Formula	Symmetry	Case	Method	Result	observed
orthorhombic Cs2WO4(001) surface	Pnma	-	DFT (r2SCAN)	ionisation energy 5.70 eV	-
orthorhombic Ruddlesden–Popper La4Ni3O10	Cmce	-	DFT (r2SCAN)	density ρ 7.15 g/cc; signed distance to the hull of all other phases (positive above) -2 meV per atom; cohesive energy (E_coh) 6.11 eV/atom; total DOS at the Fermi energy 0.11 per eV per atom	La4Ni3O10 (Fmmm): density = 7.16 g/cm³ (powder, 298 K, from literature cell parameters, X-ray density)
monoclinic Lu3BiMo2O12	P2/c	temperature: 300	r2SCAN+U	maximum directional κL at room temperature from the r2SCAN+U phonon Boltzmann transport equation 3.29 W m-1 K-1; average lattice thermal conductivity of the isotopically pure crystal at room temperature (BTE, r2SCAN+U) 3.08 W m-1 K-1; Γ_4ph/Γ_total of heat-carrying phonons at room temperature (r2SCAN+U, BTE) 5.5 %; mean free path at which the normalized cumulative κph reaches 0.5 at room temperature in r²SCAN+U BTE calculations 36.2 nm; κL along a at room temperature (BTE, r2SCAN+U) 3.10 W m-1 K-1; κ_lat,b (300 K, BTE, r²SCAN+U) 3.29 W m-1 K-1	-
K3Pb5ThF17	Pm	-	DFT (r2SCAN)	volume 16.3 Å^3/atom	-
tetragonal Ba8CdSnSb6O24	I-4m2	-	r2SCAN+rVV10	volume 14.7 Å^3/atom	-
hexagonal Ta5As4Se	P-6m2	-	DFT (r2SCAN)	shear modulus of elasticity 112 GPa; Young's modulus 278 GPa	-
TaSe2	P-6m2	-	optB86b-vdW	density ρ 8.57 g/cc; signed distance to the hull of all other phases (positive above) -57 meV per atom; total DOS at the Fermi energy 0.87 per eV per atom	density = 8.665 g/cm³ (4Ha)
Hf5Si3B	P63/mcm	(10-10) surface	DFT (r2SCAN)	surface energy per unit area 1.93 J m-2	-